* Ti$_2$NiAs (P2$_1$/m), (001) slab, 13.1-Å-thick slab: GGA-PBEsol work function 3.46 eV
* ordered In$_{0.5}$Al$_{0.5}$Sb (P$\bar{4}$m2), (100) slab, 6.7-Å-thick slab: PET-OMAD-S (machine-learned potential) surface energy 0.52 J/m2
* Co$_2$Al$_3$ (R$\bar{3}$m): EAM (force field) (remark: doubtful: it relaxed to a cell whose proportions differ from the given one's by over 8%) volume 14.2 Å³/atom
* Rb$_2$MnHgCl$_6$ (Fm$\bar{3}$m): r2SCAN meta-GGA (remark: not the ground state) largest spin moment on one atom 4.504 μB